Computed values

GGA-PBE predicts that Cr3Fe3C in Fd-3m has a largest spin moment on one atom of 0.930 μB.
GGA-PBEsol gives BaSn2 in #164 an elastic constant C44 of 29.64 GPa, a Poisson's ratio (Hill average) of 0.277, a longitudinal speed of sound in a polycrystal of 3.221 km/s, a transverse speed of sound in a polycrystal of 1.790 km/s and an elastic Debye temperature of 182.1 K.
MACE-MPA-0 (machine-learned potential) gives Hf8O13 in #148 (remark: without LO-TO splitting) a top optical phonon of 598 cm-1.
GGA-PBE gives NaNdS2 in R-3m (+1% biaxial strain in the (0001) plane) (remark: without LO-TO splitting) a top optical phonon of 239 cm-1.
r2SCAN+D3(BJ) predicts that antifluorite dirubidium telluride has a calculated smallest direct gap of 2.554 eV.
PW91+U gives InFe3O6 in R3 a net moment of 0.50 μB/atom.
r²SCAN gives LaW2MnO8 in #2 a largest spin moment on one atom of 4.430 μB.
GGA-PBEsol predicts that RbLiMgF4 in #123 (at 2 GPa) has a volume of 14.2 Å³/atom.